Calculated properties

Crystal & Space group & System & Theory & Metastable (2+/1+) double donor level above the valence band [eV] & Metastable (2+/1+) double donor level below the conduction band [eV] & Metastable (1+/0) donor level above the valence band [eV] & Metastable (1+/0) donor level below the conduction band [eV] & Metastable (0/1−) acceptor level above the valence band [eV] & Metastable (0/1−) acceptor level below the conduction band [eV] \\
\hline
monoclinic HfO2 & P21/c, no. 14 & O-site N neighboring Hf-site Si (NO–SiHf) & HSE06 & 2.20 & 3.49 & 2.42 & 3.26 & 1.89 & 3.80 \\